Calculated properties

Within the study of adsorption in HSE06 (starting from r²SCAN's structures), the (001) Hf3NbSi4As4 surface [Pmma, no. 51] is found to have a H adsorption energy (HSE06) of -0.50 eV, a ΔE_ads(OH) at the HSE06 level of 0.21 eV and a HSE06 adsorption energy difference E_ads(H) − E_ads(OH) of -0.70 eV.
Zn2NCl [Pna2_1, no. 33] was studied in r²SCAN+rVV10, where its bulk modulus K equals 57 GPa.
Within r²SCAN+rVV10, CaSc4In2S8 [C2/m] is found to have a formation energy from the elements of -1.88 eV per atom.
Within DFT-r2SCAN, a neutral N vacancy in orthorhombic MgSiN2 [Pna21] is found to have a total magnetic moment change ΔM upon vacancy formation of 1 μ_B.
Within r²SCAN+rVV10, CdBeTe2 [Pmc21] is found to have a crystallographic density D_x of 5.59 g/cc, an energy above the lowest-energy combination of other phases of 40 meV/atom and a cohesive energy of the solid of 3.01 eV per atom.
the (01-12) Mg(OH)Br surface [P3m1, no. 156] was studied in DFT-r2SCAN, where its E_surf equals 0.21 J/m2.
La11Se8S8 [C2, no. 5] was studied in DFT-r2SCAN, where its mean atomic volume equals 26.6 Å³/atom.
the (0001) HgAl2Se2 surface [P-3m1, no. 164] was studied in r²SCAN+rVV10, where its E_surf equals 0.12 J/m2.
AgIn23Sb8S48 [Pm, no. 6] was studied in HSEsol, where its net spin moment equals 0.00 μB per atom.
Within DFT-r2SCAN, the (110) surface of HfFeSi2 [Pbam] is found to have a workfunction of 3.96 eV.
Hf3Ni6Si8 [P4/mmm, no. 123] was studied in DFT-r2SCAN, where its formation energy from the elements equals -0.69 eV per atom.
Within r²SCANh, TlSr7Ag8SiO4(AsO4)7 [Cm] is found to have a calculated band gap E_g of 2.29 eV.
Within r²SCAN+rVV10, Na2Ni2Rh2AlSi3 [P4mm, no. 99] is found to have a formation energy from the elements of -0.48 eV per atom.
Within DFT-r2SCAN, the (10-10) CoGe surface [P-62m, no. 189] (without spin polarization) is found to have an E_surf of 1.75 J/m2.
Within r²SCAN+rVV10, the (10-11) surface of Li2BaMg2Si2 [R-3m] is found to have an E_surf of 0.70 J/m2.
Ca2AcPBr4 [P3m1] was studied in DFT-r2SCAN, where its bulk modulus K equals 14 GPa.
the (001) TaIrAu surface [Pnma, no. 62] was studied in DFT-r2SCAN, where its workfunction equals 4.18 eV.
Within r²SCAN+rVV10, Ra6AgS5 [Cmcm, no. 63] is found to have a net spin moment of 0.00 μB per atom.
Within r²SCAN+rVV10, the (21-30) Sc6RuTe2 surface [P-62m, no. 189] is found to have an E_surf of 1.14 J/m2.
the (110) FeNi2Zn surface [I4/mmm, no. 139] was studied in DFT-r2SCAN, where its E_surf equals 2.31 J/m2.
the (100) ramsdellite-type TiO2 surface (on: cation) was studied in r²SCAN+U, where its energy of adsorption of H2O at a metal or metalloid ion site equals -0.93 eV, its energy of adsorption of NH3 at a metal or metalloid ion site equals -1.13 eV and its adsorption energy difference (H2O minus NH3) at a metal or metalloid cation site equals 0.20 eV.
YO [P-3m1, no. 164] was studied in DFT-r2SCAN, where its formation energy from the elements equals -3.15 eV per atom.
CuMg24Cd7O31F [Cm] was studied in r²SCANh, where its net spin moment equals 0.00 μB per atom.
NaAg3Hg2Ge2S8 [P-4, no. 81] was studied in a fit to the RPA's screening (on r²SCAN's bands), where its inverse screening length μ equals 1.22 Å⁻¹.